First-principles data

Crystal & Case & Method & Remark & Result \\
\hline
additional Cl atom in a-Ru$_{50}$Ta$_{50}$ & in one cell, at the most stable site, with nearby atoms Ta 2.41, Ta 2.45, Ru 2.48, Ta 2.53, Ta 2.57, Ta 2.66 Å away, without zero-point energy & PBEsol on rescaled r2SCAN geometries & not checked against measurements; a learned potential made the glass & solution energy at the most stable site (per atom, from Cl2 gas) 0.54 eV \\
additional H atom in a-WSi$_{2}$ & in one cell, at the most stable site, with nearby atoms W 1.74, Si 2.11, Si 2.39 Å away, without zero-point energy & RPBE on rescaled r2SCAN geometries & not checked against measurements; a learned potential made the glass & solution energy at the most stable site (per atom, from H2 gas) 0.14 eV \\
an extra O atom in amorphous Ta4N & in one cell, at the most stable site, with nearby atoms Ta 2.11, Ta 2.12, Ta 2.14, Ta 2.16, Ta 2.20 Å away, without zero-point energy & RPBE on rescaled r2SCAN geometries & not checked against measurements; a learned potential made the glass & solution energy at the most stable site (per atom, from triplet O2 gas) -3.58 eV \\
additional H atom in a-W$_{2}$N & not ZPE-corrected, mean across cells & PBEsol on rescaled r2SCAN geometries & not checked against measurements; the glass itself settled at a site, which makes this unsure; a learned potential made the glass & solution energy at the most stable site (per atom, from H2 gas) -0.49 eV \\
an extra O atom in amorphous W2C & mean over cells, without zero-point energy & RPBE on rescaled r2SCAN geometries & not checked against measurements; a learned potential made the glass & solution energy at the most stable site (per atom, from triplet O2 gas) -1.53 eV \\
an extra Cl atom in amorphous Ti37Al27C36 & in one cell, at the most stable site, with nearby atoms Ti 2.45, Ti 2.48, Ti 2.57 Å away, without zero-point energy & r2SCAN meta-GGA & not checked against measurements; a site's energy may be too low, if the glass itself settled; a most stable site has a host atom moved to another place, and a lower one may have been missed; a learned potential made the glass & solution energy at the most stable site (per atom, from Cl2 gas) -0.56 eV \\
an extra O atom in amorphous Ti42Si8N50 & mean over cells, without zero-point energy & r2SCAN meta-GGA & not checked against measurements; a learned potential made the glass & solution energy at the most stable site (per atom, from triplet O2 gas) -4.76 eV \\
an extra O atom in amorphous Ru70Ta30 & in one cell, at the most stable site, with nearby atoms Ta 2.05, Ta 2.08, Ru 2.11, Ta 2.27, Ru 2.35 Å away, without zero-point energy & r2SCAN meta-GGA & not checked against measurements; a learned potential made the glass & solution energy at the most stable site (per atom, from triplet O2 gas) -2.99 eV \\
additional Cl atom in a-TaN & in one cell, at the most stable site, with nearby atoms Ta 2.48, Ta 2.49, Ta 2.50, N 2.71, N 2.79, N 2.81, Ta 3.02 Å away, without zero-point energy & RPBE on rescaled r2SCAN geometries & not checked against measurements; a most stable site has a host atom moved to another place, and a lower one may have been missed; a learned potential made the glass & solution energy at the most stable site (per atom, from Cl2 gas) -0.25 eV \\
additional C atom in a-Ti$_{42}$Si$_{8}$N$_{50}$ & in one cell, at the most stable site, with nearby atoms Si 1.84, Si 1.91, Ti 2.16, Ti 2.28, Ti 2.31, Ti 2.39 Å away, without zero-point energy & PBEsol on rescaled r2SCAN geometries & not checked against measurements; a learned potential made the glass & solution energy at the most stable site (per atom, from diamond) -1.11 eV \\
additional Cl atom in a-Ti$_{42}$Si$_{8}$N$_{50}$ & not ZPE-corrected, mean across cells & r2SCAN meta-GGA & not checked against measurements; a most stable site has a host atom moved to another place, and a lower one may have been missed; the glass itself settled at a site, which makes this unsure; a site's energy may be too low, if the glass itself settled; a learned potential made the glass & solution energy at the most stable site (per atom, from Cl2 gas) -1.77 eV \\
additional O atom in a-TiSi & most favorable site in a single supercell, 1.92, 1.97, 2.04 and 2.05 Å from nearby Ti atoms, zero-point energy not included & r2SCAN meta-GGA & not checked against measurements; a most stable site has a host atom moved to another place, and a lower one may have been missed; a learned potential made the glass & solution energy at the most stable site (per atom, from triplet O2 gas) -4.09 eV \\
additional N atom in a-Ti$_{37}$Al$_{27}$C$_{36}$ & not ZPE-corrected, mean across cells & PBEsol on rescaled r2SCAN geometries & not checked against measurements; the glass itself settled at a site, which makes this unsure; a learned potential made the glass & solution energy at the most stable site (per atom, from N2 gas) -2.24 eV \\
an extra O atom in amorphous Ru72B28 & in one cell, at the most stable site, with nearby atoms B 1.44, Ru 2.04, Ru 2.10, Ru 2.16, Ru 2.44 Å away, without zero-point energy & RPBE on rescaled r2SCAN geometries & not checked against measurements; a learned potential made the glass & solution energy at the most stable site (per atom, from triplet O2 gas) -0.05 eV \\
additional F atom in a-Ti$_{35}$Si$_{22}$N$_{43}$ & not ZPE-corrected, mean across cells & RPBE on rescaled r2SCAN geometries & not checked against measurements; the glass itself settled at a site, which makes this unsure; a learned potential made the glass & solution energy at the most stable site (per atom, from F2 gas) -3.75 eV \\
additional H atom in a-Ti$_{60}$Ni$_{40}$ & not ZPE-corrected, mean across cells & PBEsol on rescaled r2SCAN geometries & the same calculation in r2SCAN missed its lab check on diffusion barriers; a learned potential made the glass & solution energy at the most stable site (per atom, from H2 gas) -0.89 eV \\
an extra C atom in amorphous TaN & in one cell, at the most stable site, with nearby atoms Ta 2.15, Ta 2.17, Ta 2.18, Ta 2.20, Ta 2.22, Ta 2.35 Å away, without zero-point energy & RPBE on rescaled r2SCAN geometries & not checked against measurements; a learned potential made the glass & solution energy at the most stable site (per atom, from diamond) -0.67 eV \\
additional F atom in a-Ta$_{36}$Si$_{14}$N$_{50}$ & in one cell, at the most stable site, with nearby atoms Ta 2.07, Ta 2.09, N 2.49 Å away, without zero-point energy & RPBE on rescaled r2SCAN geometries & not checked against measurements; a learned potential made the glass & solution energy at the most stable site (per atom, from F2 gas) -3.48 eV \\